According to r²SCAN, Fe2Ru9Cu [P4/mmm] (+1.5% biaxial strain in the (001) plane, other dimensions held) (remark: doubtful) has a magnetization M of 0.11 μB/atom.

According to PBE+U, CuCoVO4 [Cmcm, orthorhombic] has a magnetization M of 0.00 μB/atom.

According to optB88-vdW, wolframite-type iron(II) tungstate (+1.5% biaxial strain in the (001) plane) has a magnetization M of 0.67 μB/atom.

At the mBEEF level, Mn3Fe3Co2Ni2 [P4mm, tetragonal] shows a magnetization M of 2.22 μB/atom.

At the r²SCAN level, NiCo5Ge3 [P63/mcm] shows a magnetization M of 0.30 μB/atom.

At the TASK level, La2MnAlO6 [R-3, rhombohedral] shows a magnetization M of 0.40 μB/atom.

According to LDA+U, BaVI4 [P2/m, monoclinic] (spins up-up-down) has a magnetization M of 0.17 μB/atom.

At the GGA-PBEsol level, W4CoAl3 [Cm, monoclinic] (on the lattice of Ti4CoAl3) shows a magnetization M of 0.09 μB/atom.

According to GGA-PBEsol, MnFe [Pm-3m, cubic] has a magnetization M of 1.53 μB/atom.

At the r²SCAN level, CoCu3 [Pm-3m] (spins up-up-down-down) shows a magnetization M of 0.00 μB/atom.

According to GGA-PBEsol, LaFe2Ge [P63/mmc, hexagonal] has a magnetization M of 0.61 μB/atom.

At the HSE level, VWMoSe6 [P3m1, trigonal] shows a magnetization M of 0.11 μB/atom.